Simulation summary

interstitial O in a-InGaZnO4 at a reduced density of 5.24 g/cm³, at a site where it rests at charge 0 as a peroxide ion, with O bonded to Ga at 1.99 Å, In at 2.21 Å, and O bonded to Zn at 2.07 Å, In at 2.25 Å, Zn at 2.29 Å; HISS (remark: a learned potential made the glass; not checked against measurements, and a related check on crystals missed; a single hole may be bound too weakly; one site in one model; includes a lasting rearrangement of the glass; a lower form of another sort isn't counted); effective electron correlation energy (U) -1.70 eV
amorphous SiO2 with 4.1 OH per nm², reaction O-H* + Hf(MeCp)2Me(OMe) → O-Hf(MeCp)2Me* + MeOH (Hf(MeCp)2Me(OMe) = methoxo(methyl)bis(methylcyclopentadienyl)hafnium) at a full inhibitor layer of butylphosphonic acid (bound by BuPO3H2 + OH* → PC4H10O3* + H2O; 3.4 per nm²), less one molecule per cell,, 1.45 nm² cell; r2SCAN+rVV10 (remark: not checked against measurements; a spectator ligand has slipped on or left its metal; one patch of a glass that a learned potential made; the separated products may be too high; the slab has a lower form); overall reaction energy, separated reactants to separated products 0.84 eV
hydroxylated monoclinic HfO2(-111), with 2.3 terminal OH and 2.3 bridging OH per nm², reaction O-HfCl3* + H2O → O-HfCl2(OH)* + HCl (co-reactant's ligand exchange; following O-H* + HfCl4 → O-HfCl3* + HCl; the grafted Hf is bonded to two O and one OH of the surface), 1.31 nm² cell; RPBE//r2SCAN+rVV10 (remark: not checked against measurements); adsorption energy before reaction, E(adsorbed) − E(separated) -0.74 eV; reaction energy ΔE, separated reactants → separated products -0.15 eV
β-Si3N4(0001) with 6.0 NH2 and 6.0 NH per nm², band of the umbrella of CH3 bonded to N (6 modes per cell) at the reacting site after the step N-H* + Hf(NMe2)4 → N-Hf(NMe2)3* + HNMe2, 1.5 nm² cell; r2SCAN+rVV10 (remark: not checked against measurements; the product may have lower forms); infrared intensity I_⊥ (per cell, field perpendicular to the surface plane) 0.7 km/mol
decomposition of adsorbed NH2NH to adsorbed NH2 and adsorbed NH on the Ru(0001) surface; RPBE//rev-vdW-DF2; reaction barrier measured from the adsorbed reactant 0.57 eV
c-C(CH3)CH2CH2CH2CH2CH/Mo(110); rev-vdW-DF2 (remark: this method missed its lab check); adsorption energy (negative values indicate binding) -1.53 eV; formation energy referenced to gas-phase CH4 and H2 4.16 eV